HSE06 with spin–orbit coupling predicts that the Hg<sub>0.5</sub>Mg<sub>0.5</sub>S<sub>0.0625</sub>Te<sub>0.9375</sub>/CdTe heterojunction grown on CdTe(001) has a conduction band offset E<sub>c</sub>(CdTe) − E<sub>c</sub>(Hg<sub>0.5</sub>Mg<sub>0.5</sub>S<sub>0.0625</sub>Te<sub>0.9375</sub>) of 0.172 eV, a valence band offset E<sub>v</sub>(Hg<sub>0.5</sub>Mg<sub>0.5</sub>S<sub>0.0625</sub>Te<sub>0.9375</sub>) − E<sub>v</sub>(CdTe) of -0.039 eV, a calculated band gap of Hg<sub>0.5</sub>Mg<sub>0.5</sub>S<sub>0.0625</sub>Te<sub>0.9375</sub> of 1.133 eV and a calculated band gap of CdTe of 1.266 eV.

r²SCAN gives Sb in place of Si at the interface of SiO2 on Si(111), graded model (1.95×10¹⁴ per cm²) (remark: a nearly equal site gives another shift; energies inside the oxide are probably several eV too high; an idealized interface; this method failed its lab check) an energy difference ΔE for Si-site substitution in bulk-like Si, measured from the main interface site of -0.09 eV, a substitutional dopant energy in the sixth silicon atomic layer from the interface, referenced to the primary interface site of -0.04 eV, a solute energy relative to the main interface site (Si site, third atomic layer on the Si side) of 0.00 eV, an energy at the substitutional site in the second Si atomic layer relative to the main interface site of 0.10 eV, a relative energy when substituting for Si in the first Si atomic layer (main interface site = 0) of 1.09 eV and an energy for Si-site substitution in the SiO<sub>2</sub> interior with respect to the main interfacial site of 5.04 eV.

r²SCAN with HSE06 band edges gives the HfN–BAs(110) interface (remark: this method failed a lab check: a barrier's change between two contacts on one III–V crystal; this method failed a lab check: a barrier's change between two nitrides or other such compounds on Si or Ge) an n-SBH of 1.39 eV and a p-SBH of 0.37 eV.

r²SCAN+rVV10 gives a RuAl(110)/HfO<sub>2</sub>(110) (polar orthorhombic hafnia type) stack an equilibrium interfacial distance d<sub>0</sub> of 2.10 angstrom.

r²SCAN with HSE06 band edges gives crystalline Rh<sub>3</sub>Ir/Al<sub>2</sub>O<sub>3</sub>, with 7 interfacial O atoms per nm² (remark: a learned potential made the glass; doubtful) a p-SBH of 1.997 eV.

r²SCAN+rVV10 with HSE06 band edges predicts that the Ho<sub>2</sub>O<sub>2</sub>Se(0001) [P-3m1]/Mg<sub>3</sub>Sb<sub>2</sub>(0001) [P-3m1] interface (remark: 4f levels left out) has a valence band offset E<sub>v</sub>(Ho<sub>2</sub>O<sub>2</sub>Se) − E<sub>v</sub>(Mg<sub>3</sub>Sb<sub>2</sub>) of -1.97 eV and a conduction band offset E<sub>c</sub>(Ho<sub>2</sub>O<sub>2</sub>Se) − E<sub>c</sub>(Mg<sub>3</sub>Sb<sub>2</sub>) of 0.48 eV.

r²SCAN+rVV10 gives a NiAl(110)/MnP-structured NiSi(111) stack an interfacial cleavage energy of 3.04 J m⁻², a W<sub>ad</sub> (capped at 2γ_metal) of 3.04 J m⁻², an equilibrium wetting angle θ<sub>eq</sub> of 59 ° and an equilibrium interfacial distance d<sub>0</sub> of 1.61 angstrom.

r²SCAN with HSE06 band edges gives crystalline Zr/HfO<sub>2</sub> (remark: a learned potential made the glass; doubtful) a p-SBH of 4.258 eV.

r²SCAN+rVV10 with HSE06 band edges predicts that the TaAs(101) [I4<sub>1</sub>md]/InSiTe<sub>3</sub>(0001) [P-31m] contact (remark: this method failed a lab check: a barrier's change between two metals on one substrate) has an n-SBH of 0.16 eV and a p-SBH of 0.71 eV.

r²SCAN+rVV10 predicts that a film of HfSiO<sub>4</sub>(101) [I4<sub>1</sub>/amd] on Nb(110) [Im-3m] (remark: an idealized interface; this method failed its lab check) has an inverse interface capacitance with both electronic and lattice screening of 0.0 m²/F and an extra SiO₂-equivalent thickness with electronic and lattice screening of 0.0 angstrom.

a dielectric-dependent hybrid with spin–orbit coupling predicts that the PbZr<sub>0.5</sub>Ti<sub>0.5</sub>O<sub>3</sub>/Ba<sub>0.5</sub>Sr<sub>0.5</sub>Zr<sub>0.75</sub>Sn<sub>0.25</sub>O<sub>3</sub> heterojunction grown on Ba<sub>0.5</sub>Sr<sub>0.5</sub>Zr<sub>0.75</sub>Sn<sub>0.25</sub>O<sub>3</sub>(001) has a valence band offset E<sub>v</sub>(PbZr<sub>0.5</sub>Ti<sub>0.5</sub>O<sub>3</sub>) − E<sub>v</sub>(Ba<sub>0.5</sub>Sr<sub>0.5</sub>Zr<sub>0.75</sub>Sn<sub>0.25</sub>O<sub>3</sub>) of 1.358 eV, a calculated band gap of PbZr<sub>0.5</sub>Ti<sub>0.5</sub>O<sub>3</sub> of 3.084 eV and a calculated band gap of Ba<sub>0.5</sub>Sr<sub>0.5</sub>Zr<sub>0.75</sub>Sn<sub>0.25</sub>O<sub>3</sub> of 5.932 eV.

r²SCAN+rVV10 gives Fm-3m Li2Te(111) on Pnma Sb2Se3(100) a work of separation (WoS) of 0.25 J m⁻², a smallest cross-interface atomic separation of 2.63 angstrom and an interface dipole barrier of -0.28 eV.

r²SCAN+rVV10 with HSE06 band edges gives the GdTaO<sub>4</sub>(001) [P2/c]/Ba<sub>2</sub>ZrO<sub>4</sub>(110) [I4/mmm] interface (remark: 4f levels left out) a valence band offset E<sub>v</sub>(GdTaO<sub>4</sub>) − E<sub>v</sub>(Ba<sub>2</sub>ZrO<sub>4</sub>) of -0.73 eV and a conduction band offset E<sub>c</sub>(GdTaO<sub>4</sub>) − E<sub>c</sub>(Ba<sub>2</sub>ZrO<sub>4</sub>) of 0.26 eV.

r²SCAN+rVV10 with dielectric-dependent hybrid r²SCAN band edges gives the CuGaTe<sub>2</sub>(103) [I-42d]/AgInS<sub>2</sub>(103) [I-42d] interface (remark: not checked against measurements) a valence band offset E<sub>v</sub>(CuGaTe<sub>2</sub>) − E<sub>v</sub>(AgInS<sub>2</sub>) of 1.26 eV and a conduction band offset E<sub>c</sub>(CuGaTe<sub>2</sub>) − E<sub>c</sub>(AgInS<sub>2</sub>) of 0.64 eV.

r²SCAN gives the W–BAs(001) interface a specific interface energy γ<sub>i</sub> of 2.10 J m⁻².

HSE predicts that Al in place of Si at the interface of TiSi(001) on Si(111) (1.95×10¹⁴ per cm²) (remark: a nearly equal site gives another shift; an idealized interface; the same calculation in r2SCAN failed its lab check) has an electron Schottky barrier height of 0.82 eV and a SBH for holes of 0.33 eV.